With MEAM (force field), we obtain for the (010) surface of CoFe intermetallic (Cmme, No. 67) (7.9 Å thick film) a γ_surf of 2.23 J m⁻².
Calculations on a neutral C vacancy (site 2 of 3) in Si5C3 (Pm) (32-atom cell, Si-rich) with PBEsol+D3(BJ) (remark: doubtful: it includes the strain energy of another functional's geometry) yield a formation energy of 0.24 eV.
With revTPSS, we obtain for KNaBiNbO6 (F-43m, No. 216) an average volume per atom of 13.8 A^3/atom.
Calculations on the Ti3CN2 (10-10) surface (P-3m1, No. 164) (5.2 Å thick film) with GGA-PBE yield a workfunction of 3.82 eV.
Calculations on a (10-10) film of PdAuSn2 intermetallic (about 15 Å thick, with indium in place of the outermost tin) with GGA-PBE (remark: doubtful) yield a DOS within ~0.2 eV of E_F of 0.383 states/eV per atom.
With r²SCAN, we obtain for the ordered Ga0.5Al0.5P0.75As0.25 (010) surface (Cm, No. 8) (9.8 Å thick film) an ionization energy of 5.66 eV.
With PET-OMat-S+D3(BJ) (machine-learned potential), we obtain for a neutral Si vacancy (site 3 of 5) in SnSi5C6 (P3m1) (48-atom cell, from the pure elements) a formation energy of 7.06 eV.
Calculations on a neutral tellurium vacancy defect (Vac_Te) (site 3 of 3) in ordered MoSe0.5Te1.5 (P3m1, No. 156) (24 atoms per supercell) with r²SCAN (remark: doubtful) yield a cell spin magnetic moment of 0.125 Bohr magnetons and a max. atomic spin moment m_s of 0.048 Bohr magnetons.